Q: What does TASK give for Pb2Ag2SeTeF2 (P4mm) (remark: doubtful)?
A: The m$_{h}$* (harmonic average over directions) is 0.408 m0.

Task: estimate the DFT-r2SCAN result for As$_{2}$H$_{2}$O$_{6}$Zr (P$\bar{3}$m1, trigonal).
Answer: m$_{h}$* (harmonic average over directions) 2.062 m0

Q: What does DFT-PBEsol give for CHfInSc$_{2}$ (P4/mmm, tetragonal)?
A: The compression modulus is 122 GPa.

Q: What does DFT-r2SCAN give for C40 VSi2 (P6222) (+1% biaxial strain in the (11-20) plane) (remark: without LO-TO splitting)?
A: The highest-frequency Γ mode without LO–TO splitting is 412 cm⁻¹.